Crystal, Symmetry, Case, Theory, Remark, Result
InAlP2, P-4m2, "Ag on Al's site, with the pure elements as reservoirs", hybrid DFT (HSE06), not checked against measurements, ΔHf (EF = E_VBM + Eg/2) 2.89 eV; defect charge state q (EF at midgap) -2 e; ΔEf(q = 0) with the Fermi energy at the VBM 3.69 eV; ΔEf(q = -1) with the Fermi energy at the VBM 4.18 eV; ΔEf(q = -2) with the Fermi energy at the VBM 5.16 eV
O6 Pb2 Ti1 Zr1, #160, "Ni_{Ti} center, with the pure elements as reservoirs", rev-vdW-DF2 with HSE06 band edges, not checked against measurements, ΔHf (EF = E_VBM + Eg/2) 7.08 eV; defect charge state q (EF at midgap) -2 e
ordered Mg₀.₁₂₅Zn₀.₈₇₅Se, #216, "Cu_{Zn} center, an ordered alloy, on the 4b site with 4 Se neighbours at a mean 2.47 Å, with the pure elements as reservoirs", hybrid DFT (HSE06), not checked against measurements, ΔHf (EF = E_VBM + Eg/2) 1.43 eV; defect charge state q (EF at midgap) -1 e; ΔEf(q = 0) with the Fermi energy at the VBM 1.88 eV; ΔEf(q = -1) with the Fermi energy at the VBM 2.68 eV
wurtzite CdSe, #186, "Feᵢ center, with the pure elements as reservoirs", hybrid DFT (HSE06), a lower state may be missing; a hybrid suits this metal reservoir poorly; not checked against measurements, ΔHf (EF = E_VBM + Eg/2) 0.59 eV; defect charge state q (EF at midgap) 2 e; ΔEf(q = +2) with the Fermi energy at the VBM -0.99 eV; ΔEf(q = +1) with the Fermi energy at the VBM 0.21 eV
ordered Hf₀.₅Zr₀.₅O₂, #65, "Liᵢ center, with the pure elements as reservoirs", rev-vdW-DF2 with HSE06 band edges, a lower state may be missing; not checked against measurements, ΔHf (EF = E_VBM + Eg/2) -1.69 eV; defect charge state q (EF at midgap) 1 e
C1 N4 Si2, #41, "Moᵢ center, with the pure elements as reservoirs", rev-vdW-DF2 with HSE06 band edges, a lower state may be missing; not checked against measurements, ΔHf (EF = E_VBM + Eg/2) 2.46 eV; defect charge state q (EF at midgap) 0.00 e
ordered ZnSe₀.₂₅S₀.₇₅, #215, "As_{Zn} center, an ordered alloy, with the pure elements as reservoirs", rev-vdW-DF2 with HSE06 band edges, not checked against measurements, ΔHf (EF = E_VBM + Eg/2) 2.80 eV; defect charge state q (EF at midgap) 1 e
zircon-type HfSiO₄, -, "Agᵢ center, with the pure elements as reservoirs", hybrid DFT (HSE06), a lower state may be missing; not checked against measurements, ΔHf (EF = E_VBM + Eg/2) 5.69 eV; defect charge state q (EF at midgap) 1 e; ΔEf(q = +3) with the Fermi energy at the VBM 0.63 eV; ΔEf(q = +2) with the Fermi energy at the VBM 0.81 eV; ΔEf(q = +1) with the Fermi energy at the VBM 2.07 eV; ΔEf(q = -1) with the Fermi energy at the VBM 12.96 eV